Calculated properties

amorphous In-Ga mixed oxide with a molar In-to-Ga ratio of 1:2, O atom (bonded to 2 In and 1 Ga at 1.88 to 2.06 Å), pristine, quenched model 3
functional: HSE06 on r2SCAN geometries
remark: such values missed their lab check; a learned potential made the glass
¹⁷O quadrupolar coupling constant C_Q: 5.70 MHz

amorphous In-Ga-Zn-O (In:Ga:Zn = 2:3:1), O atom (bonded to 1 In, 1 Ga and 2 Zn at 1.86 to 2.29 Å), pristine, quenched model 5
functional: HSE06 on r2SCAN geometries
remark: such values missed their lab check; a learned potential made the glass
¹⁷O quadrupolar coupling constant C_Q: 2.01 MHz

amorphous In-Zn oxide (In:Zn = 1:1), O atom (bonded to 2 In and 1 Zn; 1.58 Å from the defect) at interstitial H (charge -1; as a hydroxyl; nearest metals In at 2.5 Å, In at 2.5 Å, In at 2.7 Å, Zn at 2.8 Å and In at 2.9 Å)
functional: HSE06 on r2SCAN geometries
remark: such values missed their lab check; a learned potential made the glass; it may ionize in a larger cell; metals trap two of the electrons, and in HSE06 such forms are almost never as stable as charge +1
¹⁷O quadrupolar coupling constant C_Q: 3.45 MHz

am-In2O3, O atom (bonded to 3 In; 3.58 Å from the defect) at an O vacancy holding two H (charge 0; as two H on metals; the missing O was bonded to 3 In; nearest metals In at 2.2 Å, In at 2.3 Å, In at 2.4 Å, In at 3.2 Å and In at 3.2 Å)
functional: HSE06 on r2SCAN geometries
remark: such values missed their lab check; a learned potential made the glass
¹⁷O quadrupolar coupling constant C_Q: 5.01 MHz

amorphous Ga-Zn mixed oxide with a molar Ga-to-Zn ratio of 2:1, O atom (bonded to 2 Ga and 1 Zn; 3.29 Å from the defect) at an O vacancy holding two H (charge 0; as two H on metals; the missing O was bonded to 3 Ga; nearest metals Ga at 1.8 Å, Ga at 2.1 Å, Ga at 2.2 Å, Zn at 3.4 Å and Ga at 3.5 Å)
functional: r2SCAN
remark: such values missed their lab check; a learned potential made the glass
¹⁷O quadrupolar coupling constant C_Q: 5.29 MHz
electric-field-gradient (EFG) asymmetry η: 0.49

amorphous In-Ga-Zn-O (In:Ga:Zn = 3:1:1), O atom (bonded to 1 In, 1 Ga and 2 Zn at 1.87 to 2.30 Å), pristine, quenched model 8
functional: HSE06 on r2SCAN geometries
remark: such values missed their lab check; a learned potential made the glass; the sign means little, as η is near 1
¹⁷O quadrupolar coupling constant C_Q: -2.01 MHz

amorphous In-Ga-Zn-O (In:Ga:Zn = 2:1:2), O atom (neighbours Zn at 1.98 Å (which has 4 O), Zn at 2.02 Å (5 O), In at 2.11 Å (6 O), In at 2.22 Å (6 O); 3.86 Å from the defect) at interstitial H (charge -1; as H on metal; nearest metals In at 1.8 Å, Zn at 1.9 Å, Ga at 2.7 Å, Zn at 2.8 Å and In at 3.6 Å)
functional: LAK on r2SCAN geometries
remark: such values missed their lab check; a learned potential made the glass; usually not the lowest form at this charge; includes a lasting rearrangement of the glass
¹⁷O quadrupolar coupling constant C_Q: 4.64 MHz
electric-field-gradient (EFG) asymmetry η: 0.47

amorphous In-Ga-Zn-O (In:Ga:Zn = 4:1:1), O atom (bonded to 2 In and 1 Zn; 3.40 Å from the defect) at interstitial H (charge -1; as H on metal; nearest metals Zn at 1.6 Å, In at 2.4 Å, Ga at 2.9 Å, In at 3.0 Å and In at 3.0 Å)
functional: HSE06 on r2SCAN geometries
remark: such values missed their lab check; a learned potential made the glass; usually not the lowest form at this charge
¹⁷O quadrupolar coupling constant C_Q: 5.53 MHz

amorphous In-Ga-Zn-O (In:Ga:Zn = 10:1:1), O atom (bonded to 2 In and 1 Ga; 3.31 Å from the defect) at an O vacancy with one H 2.3 Å away (charge -1; as H on metal; the missing O was bonded to 3 In; the metals nearest to the vacant site are In at 1.5 Å, In at 1.9 Å, In at 2.3 Å, In at 3.1 Å and In at 3.5 Å)
functional: HSE06 on r2SCAN geometries
remark: such values missed their lab check; a learned potential made the glass; it may ionize in a larger cell; metals trap two of the electrons, and in HSE06 such forms are almost never as stable as charge +1; the sign means little, as η is near 1
¹⁷O quadrupolar coupling constant C_Q: 3.88 MHz

amorphous In-Ga-Zn oxide (In:Ga:Zn = 1:2:1), O atom (bonded to 1 In and 2 Ga; to 2 In and 1 Ga without the defect; 3.23 Å from the defect) at an O vacancy (charge +2; the missing O was bonded to 2 In, 1 Ga and 1 Zn; nearest metals Ga at 2.1 Å, In at 2.3 Å, Zn at 2.6 Å, In at 3.1 Å and Zn at 3.3 Å)
functional: LAK on r2SCAN geometries
remark: such values missed their lab check; a learned potential made the glass
¹⁷O quadrupolar coupling constant C_Q: -4.47 MHz

amorphous Ga-Zn oxide (Ga:Zn = 1:5), O atom (bonded to 2 Ga and 2 Zn; to 2 Ga and 1 Zn without the defect; 3.09 Å from the defect) at an O vacancy holding one H (charge -1; as H on metal; the missing O was bonded to 4 Zn; nearest metals Zn at 1.6 Å, Zn at 1.8 Å, Zn at 1.8 Å, Zn at 2.5 Å and Zn at 3.4 Å)
functional: r2SCAN
remark: such values missed their lab check; a learned potential made the glass; metals trap two of the electrons, and in HSE06 such forms are almost never as stable as charge +1
¹⁷O quadrupolar coupling constant C_Q: 3.72 MHz
electric-field-gradient (EFG) asymmetry η: 0.89

amorphous In-Ga mixed oxide with a molar In-to-Ga ratio of 1:1, O atom (bonded to 2 In and 1 Ga; 3.33 Å from the defect) at an O vacancy holding one H (charge +1; as H on metal; the missing O was bonded to 1 In and 2 Ga; nearest metals Ga at 1.6 Å, In at 2.1 Å, Ga at 2.1 Å, In at 3.5 Å and Ga at 3.7 Å)
functional: LAK on r2SCAN geometries
remark: such values missed their lab check; a learned potential made the glass
¹⁷O quadrupolar coupling constant C_Q: 3.64 MHz

amorphous In-Ga-Zn-O (In:Ga:Zn = 1:1:4), O atom (bonded to 1 In and 2 Zn; to 1 In and 3 Zn without the defect; 3.02 Å from the defect) at interstitial H (charge +1; as a hydroxyl; nearest metals Zn at 2.4 Å, Zn at 2.4 Å, Zn at 2.5 Å, Zn at 2.7 Å and In at 2.7 Å)
functional: HSE06 on r2SCAN geometries
remark: such values missed their lab check; a learned potential made the glass; the sign means little, as η is near 1
¹⁷O quadrupolar coupling constant C_Q: 2.94 MHz

amorphous In-Ga-Zn-O (In:Ga:Zn = 1:1:2), O atom (bonded to 1 In and 3 Zn; 3.32 Å from the defect) at an O vacancy with one H 4.8 Å away (charge -1; as H on metal; the missing O was bonded to 1 In and 2 Zn; the metals nearest to the vacant site are In at 1.4 Å, Zn at 2.0 Å, Zn at 2.5 Å, Zn at 3.1 Å and Zn at 3.3 Å)
functional: LAK on r2SCAN geometries
remark: such values missed their lab check; a learned potential made the glass; metals trap two of the electrons, and in HSE06 such forms are almost never as stable as charge +1; the sign means little, as η is near 1
¹⁷O quadrupolar coupling constant C_Q: 2.24 MHz

amorphous In-Ga-Zn oxide (In:Ga:Zn = 1:4:1), O atom (bonded to 1 In and 3 Ga; 3.50 Å from the defect) at an O vacancy holding two H (charge +2; as one H on metal and a hydroxyl; the missing O was bonded to 2 Ga and 1 Zn; nearest metals Ga at 1.8 Å, Ga at 1.9 Å, Zn at 2.6 Å, Ga at 2.9 Å and Ga at 3.7 Å)
functional: HSE06 on r2SCAN geometries
remark: such values missed their lab check; a learned potential made the glass
¹⁷O quadrupolar coupling constant C_Q: 2.59 MHz

amorphous Ga-Zn oxide (Ga:Zn = 5:1), O atom (bonded to 3 Ga and 1 Zn at 1.89 to 2.41 Å), defect-free, quenched sample 3
functional: r2SCAN
remark: such values missed their lab check; a learned potential made the glass
¹⁷O quadrupolar coupling constant C_Q: 3.20 MHz
electric-field-gradient (EFG) asymmetry η: 0.50

amorphous In-Ga-Zn-O (In:Ga:Zn = 1:3:6), O atom (bonded to 1 In, 1 Ga and 2 Zn at 1.83 to 2.53 Å), pristine, quenched model 5
functional: r2SCAN
remark: such values missed their lab check; a learned potential made the glass
¹⁷O quadrupolar coupling constant C_Q: 4.81 MHz
electric-field-gradient (EFG) asymmetry η: 0.57

amorphous Ga-Zn oxide (Ga:Zn = 1:1), O atom (bonded to 1 Ga and 3 Zn; 3.84 Å from the defect) at interstitial H (charge +1; as a hydroxyl; nearest metals Ga at 2.3 Å, Zn at 2.4 Å, Zn at 2.5 Å, Ga at 2.7 Å and Ga at 2.8 Å)
functional: HSE06 on r2SCAN geometries
remark: such values missed their lab check; a learned potential made the glass
¹⁷O quadrupolar coupling constant C_Q: 3.85 MHz

amorphous In-Ga-Zn-O (In:Ga:Zn = 4:2:3), O atom (bonded to 2 In and 2 Zn; 3.59 Å from the defect) at an O vacancy with one H 2.2 Å away (charge -1; as H on metal; the missing O was bonded to 2 In and 2 Ga; the metals nearest to the vacant site are In at 1.5 Å, Zn at 1.7 Å, In at 2.3 Å, Ga at 2.8 Å and Ga at 3.7 Å)
functional: LAK on r2SCAN geometries
remark: such values missed their lab check; a learned potential made the glass; metals trap two of the electrons, and in HSE06 such forms are almost never as stable as charge +1
¹⁷O quadrupolar coupling constant C_Q: -2.08 MHz

amorphous In-Ga-Zn-O (In:Ga:Zn = 2:1:1), O atom (bonded to 4 In; 2.38 Å from the defect) at an O vacancy with one H 2.6 Å away (charge -1; as H on metal; the missing O was bonded to 3 In; the metals nearest to the vacant site are In at 1.7 Å, In at 1.8 Å, In at 2.3 Å, In at 3.1 Å and Ga at 3.4 Å)
functional: HSE06 on r2SCAN geometries
remark: such values missed their lab check; a learned potential made the glass; it may ionize in a larger cell; metals trap two of the electrons, and in HSE06 such forms are almost never as stable as charge +1; the sign means little, as η is near 1
¹⁷O quadrupolar coupling constant C_Q: -2.29 MHz

amorphous In-Ga oxide (In:Ga = 2:1), O atom (bonded to 3 In and 1 Ga at 1.91 to 2.30 Å), defect-free, quenched sample 5
functional: r2SCAN
remark: such values missed their lab check; a learned potential made the glass
¹⁷O quadrupolar coupling constant C_Q: -3.59 MHz
electric-field-gradient (EFG) asymmetry η: 0.60

am-Ga2O3, O atom (bonded to 3 Ga at 1.85 to 1.91 Å), pristine, quenched model 5
functional: HSE06 on r2SCAN geometries
remark: such values missed their lab check; a learned potential made the glass
¹⁷O quadrupolar coupling constant C_Q: 5.25 MHz

amorphous InGaZnO4 of low density (4.75 g/cm³), O atom (bonded to 1 In, 1 Ga and 2 Zn; 3.44 Å from the defect) at an O vacancy with one H 4.3 Å away (charge +1; as H on metal; the missing O was bonded to 2 In and 1 Ga; the metals nearest to the vacant site are Ga at 1.9 Å, In at 2.4 Å, In at 2.9 Å, Zn at 3.3 Å and Zn at 4.0 Å)
functional: HSE06 on r2SCAN geometries
remark: such values missed their lab check; a learned potential made the glass
¹⁷O quadrupolar coupling constant C_Q: -1.71 MHz

amorphous In-Zn mixed oxide with a molar In-to-Zn ratio of 2:1, O atom (bonded to 2 In and 2 Zn; 3.44 Å from the defect) at an O vacancy holding one H (charge +1; as H on metal; the missing O was bonded to 3 In; nearest metals In at 2.1 Å, In at 2.2 Å, In at 2.5 Å, Zn at 3.1 Å and Zn at 3.1 Å)
functional: LAK on r2SCAN geometries
remark: such values missed their lab check; a learned potential made the glass; the sign means little, as η is near 1
¹⁷O quadrupolar coupling constant C_Q: -1.72 MHz